rhombohedral NaTa(BO3)2 in R-3, no. 148 by r2SCAN+rVV10 -> shear modulus 48 GPa, Young's modulus 119 GPa
CaCu2O4 in I41/a by r²SCAN -> net moment 0.00 μB per atom
CuZn2NiS4 in I-42m by r²SCAN -> largest atomic moment 1.38 μB, magnetisation 0.00 T, lead of parallel spins over the best other order -72 meV per magnetic atom
cubic CoAl2 in Fd-3m, no. 227 by r²SCAN -> bulk modulus 144 GPa